compound & symmetry & case & functional & remark & result \\
\hline
(110)-oriented LiTiSi$_2$O$_6$ clinopyroxene surface & C2/c, No. 15 & 12.6 Å slab & r²SCAN+D3(BJ) & - & net moment 0.10 μB per atom \\
trigonal V$_4$Au$_2$CN & P$\bar{3}$m1, No. 164 & B-for-C substitution (B$_{C}$), 1 of 4 replaced & DFT-HSE06 & - & substitution energy 0.84 eV \\
tetragonal SrMgPt$_2$Sn & I$\bar{4}$m2, No. 119 & neutral Pt vacancy (V$_{Pt}$), cell size N$_{atoms}$ = 25 & DFT-r2SCAN & - & mean outward shift of the defect site's first shell of neighbours 0.024 Å; largest shift of a host atom 0.158 Å \\
HfS2 & R-3m & sheet, 1 layer & rVV10 & - & ionization potential 6.54 eV \\
tetragonal CsMg$_4$As$_3$ & P4/mmm, No. 123 & neutral Cs vacancy (V$_{Cs}$), 32-atom cell, chemical potentials of the pure elements & vdW-DF-cx & - & defect formation energy 3.82 eV \\
Co7Pd4Ni5 & Pmm2 & - & WC & - & density of states within about 0.4 eV of the Fermi level 1.176 states/eV per atom; spin polarisation near the Fermi level -69.60 %; largest spin moment on one atom 1.887 μB \\
tetragonal VMnGa & I4mm, No. 107 & neutral antisite vanadium on the Ga sublattice, cell size N$_{atoms}$ = 27 & DFT-r2SCAN & - & mean outward shift of the defect site's first shell of neighbours -0.032 Å; largest shift of a host atom 0.166 Å \\
Co4CuNi3P4 & I-42m & - & PET-OMat-S (machine-learned potential) & - & transverse speed of sound in a polycrystal 2.870 km/s; elastic Debye temperature 431.8 K \\
monoclinic Cd$_2$ZnWO$_6$ & P2$_1$/c, No. 14 & - & DFT-PBEsol & - & mean electron mass 0.70 electron masses \\
tetragonal CdHg$_2$ZnTe$_4$ & P$\bar{4}$m2, No. 115 & neutral antisite Hg on the Zn sublattice (Hg$_{Zn}$), 32-atom cell, chemical potentials of the pure elements & DFT-r2SCAN & - & defect formation energy 0.68 eV \\
tetragonal MgHgPbSiP$_4$ & I$\bar{4}$, No. 82 & - & DFT-PBEsol & doubtful & static permittivity 18.6 \\
tetragonal In$_5$N$_2$P$_2$Sb & I$\bar{4}$m2, No. 119 & neutral N vacancy (V$_{N}$), 30-atom cell, chemical potentials of the pure elements & MACE-MPA-0 (machine-learned potential) & - & defect formation energy -0.03 eV \\
(11$\bar{2}$0)-oriented trigonal InMnVF$_6$ surface & P312, No. 149 & 5.5 Å slab & DFT-PBEsol & doubtful: the cells may differ in a second way, such as a distortion that only some of them made, so their differences needn't come from the stated change & calculated band gap 0.96 eV \\
SrAl & R-3m & (11-20) surface, 4.5 Å film & DFT-r2SCAN & - & mean distance to the nearest neighbour 2.903 Å; distance between the film's outermost nuclei 2.205 Å; shortest distance between two atoms 2.558 Å \\
trigonal Pt$_2$PdF$_9$ & P321, No. 150 & neutral Pt self-interstitial (Pt$_{i}$), 36-atom cell, chemical potentials of the pure elements & SG4 & doubtful: it includes the strain energy of another functional's geometry & defect formation energy 2.24 eV \\
orthorhombic V$_3$WRu$_2$ & Cmmm, No. 65 & - & DFT-PBEsol & - & elastic Debye temperature 463.6 K \\
Fe2PtNi & I-4m2 & - & PET-OMat-S (machine-learned potential) & - & volume 12.7 Å³ per atom \\
orthorhombic CuCoNiO$_4$ & Imma, No. 74 & neutral Cu vacancy (V$_{Cu}$), cell size N$_{atoms}$ = 28 & SCAN+rVV10 & - & net spin moment of the cell 1 μB; largest spin moment on one atom 0.740 μB \\
monoclinic Zr$_3$Ti$_5$Cd$_4$Au$_4$ & Pm, No. 6 & - & DFT-PBEsol & - & energy of formation -0.27 eV per atom \\
rhombohedral SnGe$_{11}$ & R3, No. 146 & Si-for-Sn substitution (Si$_{Sn}$), 1 of 4 replaced & BEEF-vdW & doubtful: it includes the strain energy of another functional's geometry & substitution energy -0.06 eV \\
(100)-oriented orthorhombic Ba$_2$PbF$_6$ surface & Immm, No. 71 & 8.6 Å slab & HISS & - & calculated smallest direct gap 6.864 eV \\
tetragonal In$_7$FeP$_8$ & P$\bar{4}$m2, No. 115 & pair in the far arrangement & r²SCAN+rVV10 & - & net spin moment of the cell 9.996 μB; largest spin moment on one atom 3.599 μB \\
Pd3Se4 & P-1 & I substituting for Se (5-fold site), 1 in 20 & DFT-HSE06 & - & density of states within about 0.4 eV of the Fermi level 0.379 states/eV per atom \\
trigonal In$_2$SnSiO$_6$ & P31m, No. 157 & - & AM05 & - & hole mass (harmonic mean over directions) 0.992 m_e \\
orthorhombic Cd$_2$ZnO$_3$ & Imm2, No. 44 & Ga-for-Cd substitution (Ga$_{Cd}$), 1 of 10 replaced & DFT-PBEsol & - & substitution energy -2.21 eV \\
orthorhombic UO$_2$Br & Cmcm, No. 63 & atomically thin sheet, N = 2 layers & HSE06+D3(BJ) & - & electron affinity 5.38 eV \\
orthorhombic Pt$_3$Ni$_4$ & Immm, No. 71 & - & DFT-PBEsol & without LO-TO splitting & top optical phonon 249 cm⁻¹ \\
monoclinic YRhBi$_2$ & C2/m, No. 12 & Au-for-Rh substitution (Au$_{Rh}$), 1 of 8 replaced & DFT-PBEsol & - & substitution energy 0.38 eV \\
tetragonal TaNbSn$_4$ & I422, No. 97 & - & r²SCAN+rVV10 & - & volume 22.1 Å³ per atom \\
orthorhombic Fe$_3$O$_4$ & Amm2, No. 38 & Ni-for-Fe substitution (Ni$_{Fe}$) (site 1 of 2), 1 of 18 replaced & DFT-HSE06 & doubtful: the cells may be in different spin or electronic states, so their differences needn't come from the stated change & density of states within about 0.4 eV of the Fermi level 0.002 states/eV per atom; largest spin moment on one atom 4.124 μB \\
(110)-oriented cubic Nb$_2$CrMn surface & Fm$\bar{3}$m, No. 225 & 8.6 Å slab & DFT (LDA) & - & work function 4.81 eV \\
ErH3O3 & P63/m & (0001) surface, 7.0 Å film & DFT-r2SCAN & not the ground state; doubtful: the reference from which the result counts may be unsound & surface energy 0.32 J/m² \\